First-principles data

Ba3 Ge2 In3 O14 Sb1 in P321, #150 by HSE06+BSE => index of refraction at 589 nm (excitons included) 1.956
C3 Ta2 V3 W1 in P3m1, #156 by r2SCAN meta-GGA => theoretical density 11.20 g/cc, average distance from each atom to its closest neighbor 2.076 Å, lattice parameter along the a axis 2.997 Å, unit-cell edge length c 14.00 Å, mean bond length between the W site and its 3 nearest neighbours 2.122 Å
MoAl in P4/mmm by DFT-LDA => calculated band gap Eg 0.00 eV
Ge2 Mg1 Rh2 Sr1 in P3̄m1, #164 by BEEF-vdW => E_form -0.67 eV per atom
Au1 F1 Ra1 Se1 in P4/nmm, #129, under biaxial strain of -1.5% in the (110) plane, other dimensions fixed by HSE06 hybrid DFT => softest optical mode frequency at q = 0 (negative if unstable) -51.03 1/cm
delafossite CuAlO₂ in R3̄m, #166, +0.8% [112̄0] uniaxial strain by HSE06+BSE => lowest bright exciton energy 3.586 eV, index of refraction at 589 nm (excitons included) 2.464
Cu1 O3 Ru1 in Pmmm, #47 by MACE-MPA-0 (machine-learned potential) => volume 11.4 Å³/atom
Cd4PbS5 in I4/mmm by PET-MAD-S 1.6 (machine-learned potential) => elastic tensor component C44 29.98 GPa, Poisson's ratio (Hill) 0.297, longitudinal sound velocity vl (polycrystalline) 4.248 km s⁻¹, transverse sound velocity vt of the polycrystalline aggregate 2.283 km s⁻¹, Debye temperature from elastic wave velocities 272.8 K
As3 O6 Tl1 Zn1 in R3, #146 by DFT (PBEsol) => ε(0) 13.0
Mg1 Sc2 Ti1 in P4/mmm, #123 by DFT (PBEsol) => softest optical mode frequency at q = 0 (negative if unstable) 148.1 1/cm
GaAl4AsSb4 in R3m by HISS => calculated minimum vertical band gap 0.751 eV, harmonic mean of the directional hole effective masses 0.194 m0
Cl1 Fe1 Li1 O6 in P312, #149 by DFT (PBEsol) => E_form -0.56 eV per atom